[HSE06 on r²SCAN geometries] amorphous phase of In-Ga-Zn-O with 3:1:1 cation stoichiometry, O atom (neighbours Zn at 1.95 Å (which has 4 O), In at 2.08 Å (4 O), In at 2.20 Å (6 O), Zn at 2.22 Å (5 O); 2.69 Å from the defect) at an O vacancy holding one H (charge +1; as H on metal; the missing O was bonded to 1 In and 3 Zn; nearest metals In at 2.0 Å, Zn at 2.1 Å, Zn at 2.2 Å, Zn at 2.7 Å and Zn at 3.2 Å) (remark: such values missed their lab check; a learned potential made the glass): C_Q (e²qQ/h) of ¹⁷O = 5.23 MHz, quadrupolar asymmetry parameter η_Q = 0.25
[r2SCAN] a-InGaO (In:Ga = 3:1), O atom (bonded to 2 In and 1 Ga; 3.85 Å from the defect) at interstitial H (charge +1; as a hydroxyl; nearest metals In at 2.5 Å, In at 2.6 Å, In at 2.8 Å, In at 2.9 Å and In at 2.9 Å) (remark: such values missed their lab check; a learned potential made the glass): C_Q (e²qQ/h) of ¹⁷O = 5.60 MHz, quadrupolar asymmetry parameter η_Q = 0.26